Task: estimate the DFT-HSE06 result for NbCo3NiAg (space group R3m) (at 4 GPa).
Answer: net magnetization 0.88 μB per atom

Task: estimate the optB88-vdW result for Ti2FeS4 (space group Fd-3m, #227) (under 2 GPa pressure).
Answer: net magnetization 0.00 μB per atom

Q: What does DFT-PBEsol give for ZrFe4Hf (space group F-43m, #216) (lattice fixed to that of HfFe4Pd)?
A: The net magnetization is 0.89 μB per atom.

Task: estimate the r²SCAN+rVV10 result for Mn4MgCaO10 (space group Amm2, #38) (remark: not the ground state).
Answer: net magnetization 0.75 μB per atom

Q: What does DFT-PBEsol give for Al3Cu2Gd (space group P6/mmm, #191)?
A: The net magnetization is 1.17 μB per atom.

Q: What does OFR2 give for PdFeS2 (space group P-6m2, #187) (-1% uniaxial strain parallel to [0001])?
A: The net magnetization is 0.26 μB per atom.

Q: What does vdW-DF2 give for WCrNi6 (space group Pmm2) (+2% uniaxial strain along [010])?
A: The net magnetization is 0.00 μB per atom.

Task: estimate the DFT-PBEsol result for MnAg2I6 (space group Fm-3m, #225).
Answer: net magnetization 0.35 μB per atom

Q: What does DFT (LDA) give for AuCrSe4 (space group P2/m, #10) (magnetic ordering: UUD)?
A: The net magnetization is 0.15 μB per atom.

Task: estimate the DFT-PBEsol result for Al2CrZr3C2 (space group P3m1, #156).
Answer: net magnetization 0.14 μB per atom

Task: estimate the rVV10 result for C10H2CuF12O4 (space group P-1, #2) (under 4 GPa pressure).
Answer: net magnetization 0.03 μB per atom

Task: estimate the DFT-PBEsol result for Co6BSnPb (space group F-43m, #216).
Answer: net magnetization 0.29 μB per atom

Task: estimate the HSEsol result for SnCo6TeSe (space group I4mm, #107) (FM spin arrangement).
Answer: net magnetization 0.69 μB per atom

Task: estimate the DFT-PBEsol result for VSrF6 (space group R-3m, #166) (alternating spin-up and spin-down (10-11) planes).
Answer: net magnetization 0.00 μB per atom

Q: What does GAM give for Ga2Co4Y2La (space group C2/m, #12) (+0.75% uniaxial strain parallel to [001])?
A: The net magnetization is 0.47 μB per atom.

Task: estimate the DFT-PBEsol result for Mn6C2O (space group P42/mnm, #136).
Answer: net magnetization 1.34 μB per atom

Task: estimate the DFT-HSE06 result for Ni3Pt4 (space group R3, #146) (FM spin arrangement).
Answer: net magnetization 0.67 μB per atom

Q: What does DFT-HSE06 give for ScMn2Ga4 (space group I4/mmm)?
A: The net magnetization is 1.02 μB per atom.

Task: estimate the AM05 result for Ni7Ti (space group P-6m2, #187).
Answer: net magnetization 0.16 μB per atom

Task: estimate the DFT-HSE06 result for In2Au3Co (space group Cm, #8).
Answer: net magnetization 0.29 μB per atom

Task: estimate the DFT-PBEsol result for MnAl3 (space group P42/mnm) (+1.6% biaxial strain in the (001) plane).
Answer: net magnetization 0.25 μB per atom

Q: What does DFT-HSE06 give for NiOF3 (space group C2/m, #12) (-2.4% axial strain along [010] at fixed cross-section) (remark: doubtful: the run may have ended in a false, metastable or unconverged electronic or spin state)?
A: The net magnetization is 0.40 μB per atom.

Task: estimate the v2-sregTM result for Ni3Pt2Mo3Mn2 (space group P4/mmm, #123).
Answer: net magnetization 0.82 μB per atom

Q: What does DFT-PBEsol give for Al3FeMn2 (space group P4/mmm, #123) (under biaxial strain of +2% in the (001) plane, other dimensions fixed)?
A: The net magnetization is 0.00 μB per atom.